{"compound": "low-density a-InGaZnO4 (4.75 g/cm³) with interstitial O", "system": "at a site where it rests at charge 0 as a peroxide ion, with O bonded to Ga at 1.90 Å, In at 2.28 Å, and O bonded to Zn at 2.15 Å, In at 2.25 Å, In at 2.26 Å", "method": "HSE06", "remark": "a learned potential made the glass; not checked against measurements, and a related check on crystals missed; a single hole may be bound too weakly; one site in one model; includes a lasting rearrangement of the glass", "(-/2-) charge transition level below the CBM [eV]": 1.52, "(-/2-) charge transition level above the VBM [eV]": 1.09}
{"compound": "NO/SiO2 (single molecule on a pristine free-standing hexagonal bilayer)", "system": "in its well within the opening", "method": "r²SCAN+rVV10", "guest-induced pore widening (mean lateral shift of the nearest atoms away from the guest) [Å]": 0.01, "max. atomic displacement (sheet) [Å]": 0.05, "magnetic moment from the integrated net spin density [μB]": 1}